| Crystal | Space group | Case | Functional | Result | experimental value |
|---|---|---|---|---|---|
| PO₂Cl₃ | P2₁ | - | DFT-r2SCAN | density 1.79 g/cm³; energy above competing phases 169 meV/atom; cohesive energy 3.19 eV/atom | - |
| Cr3OsO8 | Pmmm | - | DFT-r2SCAN | density 6.64 g/cm³; cohesive energy 5.35 eV/atom; states at Fermi level 0.38 per eV per atom | - |
| RbHgBi | P6₃/mmc | - | DFT-r2SCAN | density 6.87 g/cm³; cohesive energy 1.56 eV/atom; states at Fermi level 0.07 per eV per atom | - |
| LaMnNi₂ | Fm3̄m | - | DFT-r2SCAN | density 7.28 g/cm³; energy above competing phases 289 meV/atom; cohesive energy 4.10 eV/atom; states at Fermi level 0.72 per eV per atom | - |
| wurtzstannite Cu₂CdGeS₄ | - | - | DFT-r2SCAN | density 4.62 g/cm³; energy above competing phases -4 meV/atom; cohesive energy 3.59 eV/atom | density 4.6 g/cm³ (orthorhombic, calculated from X-ray cell) |
| Tm₆FeBi₂ | P6̄2m | - | DFT-r2SCAN | density 10.30 g/cm³; energy above competing phases -20 meV/atom; states at Fermi level 0.61 per eV per atom | - |
| K2MgI4 | Cmmm | - | r2SCAN+rVV10 | density 3.23 g/cm³; energy above competing phases 51 meV/atom; cohesive energy 2.79 eV/atom | - |
| SrTb₂Mg₂ | I4/mmm | - | DFT-PBE | density 4.76 g/cm³; states at Fermi level 1.23 per eV per atom | - |
| LiBiTe2 | R-3m | - | r2SCAN+rVV10 | density 6.66 g/cm³; energy above competing phases 4 meV/atom; cohesive energy 2.88 eV/atom | - |
| CrN | P6₃/mmc | - | DFT-PBE | density 6.69 g/cm³; energy above competing phases 7 meV/atom; cohesive energy 5.21 eV/atom; states at Fermi level 0.60 per eV per atom | CrN (NaCl type, Fm-3m): cohesive energy 5.14 eV per atom; CrN (cubic, Fm-3m): density 6.14 g/cm³ (theoretical) |
| PbHfO₄ | P2₁2₁2 | - | DFT-r2SCAN | density 9.67 g/cm³; energy above competing phases 32 meV/atom; cohesive energy 5.77 eV/atom | - |
| RePS | Pmn2₁ | - | DFT-r2SCAN | density 9.06 g/cm³; energy above competing phases 86 meV/atom; cohesive energy 5.10 eV/atom; states at Fermi level 0.07 per eV per atom | - |
| BaTiSe₃ | P6₃mc | - | DFT-r2SCAN | density 5.29 g/cm³; energy above competing phases 8 meV/atom; cohesive energy 4.61 eV/atom; states at Fermi level 0.05 per eV per atom | - |
| SiPN₃ | Pna2₁ | - | DFT-r2SCAN | density 3.00 g/cm³; energy above competing phases 12 meV/atom; cohesive energy 5.30 eV/atom | - |
| Ba₃Tm₂W₂O₁₂ | P4̄m2 | - | DFT-PBE | density 7.52 g/cm³; energy above competing phases 32 meV/atom | - |
| KMoSe₂ | Cmmm | spin polarization neglected | DFT-r2SCAN | density 4.49 g/cm³; cohesive energy 3.71 eV/atom; states at Fermi level 0.085 per eV per atom | - |